Q: What does ωB97M-V//r2SCAN+rVV10 give for CO2 adsorbed on amorphous SiO2 functionalized with Si-CH3 groups at 4.1 per nm² (coverage 0.69 per nm², reacted: C2H3O2 (with CH3 from the surface, on Si)) (remark: not checked against measurements; one small patch, and a learned potential made the glass; other products may be lower)?
A: The reactive adsorption energy relative to the gas-phase molecule (negative = exothermic) is -0.85 eV.

Q: What does rev-vdW-DF2//r2SCAN+rVV10 give for butanal adsorbed on Si(100)-(2×1), with one Cl on each dimer atom (coverage 0.85 per nm², reacted: its O on 1 Si, 1 of its C on 1 Si, inserted into a surface bond, and in the surface 1 Si-Si bond opened) (remark: not checked against measurements; other products may be lower)?
A: The reactive adsorption energy relative to the gas-phase molecule (negative = exothermic) is -1.01 eV.